Within HSEsol, triclinic Al3Ga2InP6 [P1] is found to have a computed energy gap of 2.08 eV. monoclinic GaAlLa2O6 [C2/m] was studied in MACE-MPA-0 (machine-learned potential), where its B_0 equals 178 GPa.